First-principles data

tetragonal MgPt₆Al (P4/mmm), neutral Va_{Pt} (next to 4 Mg and 8 Pt), 32-atom cell by mBEEF -> density of states within about 0.4 eV of the Fermi level 0.665 states/eV per atom
4H-NbSe₂, Hf_{Nb} (site 3 of 3), 1 in 12 by r2SCAN+D3(BJ) -> density of states within about 0.4 eV of the Fermi level 0.693 states/eV per atom
orthorhombic CrCoGe (Cmcm) by N12 -> density of states within about 0.4 eV of the Fermi level 1.115 states/eV per atom, spin polarisation near the Fermi level 13.04 %, largest spin moment on one atom 1.917 μB
trigonal YSc₂S₃ (P3̄m1), neutral Hᵢ, 24-atom cell by WC -> density of states within about 0.4 eV of the Fermi level 0.478 states/eV per atom
trigonal CaMgPd₂Si₂ (P3̄m1), Au_{Pd}, 1 in 18 by DFT (r2SCAN) -> density of states within about 0.4 eV of the Fermi level 0.389 states/eV per atom
Ti3Cu4 (I4/mmm), Sc substituting for Ti (10-fold site), 1 in 15 by r2SCAN+rVV10 -> density of states within about 0.4 eV of the Fermi level 0.491 states/eV per atom, spin polarisation near the Fermi level 5.29 %, net spin moment of the cell 1.603 μB, largest spin moment on one atom 0.344 μB
Hf2GaAl3 (R-3m), neutral Al-on-Hf antisite, 24-atom cell by LDA (VWN) -> density of states within about 0.4 eV of the Fermi level 0.394 states/eV per atom
orthorhombic Ag₂TeSe₄ (Pbam), Nb_{Te}, 1 in 4 by r2SCAN+rVV10 -> density of states within about 0.4 eV of the Fermi level 0.458 states/eV per atom
tetragonal PtAu₂Zn (P4mm), Mg_{Zn}, 1 in 8 by DFT (r2SCAN) -> density of states within about 0.4 eV of the Fermi level 0.295 states/eV per atom
orthorhombic Hf₃GaC (Cmcm), neutral Hfᵢ, 30-atom cell by hybrid DFT (HSE06) -> density of states within about 0.4 eV of the Fermi level 0.391 states/eV per atom
hexagonal Zr₂PtPdAl₂ (P6̄m2), neutral Va_{Zr}, 36-atom cell by hybrid DFT (HSE06) -> density of states within about 0.4 eV of the Fermi level 0.510 states/eV per atom
MgZrAuAg (F-43m) by rSCAN -> density of states within about 0.4 eV of the Fermi level 0.460 states/eV per atom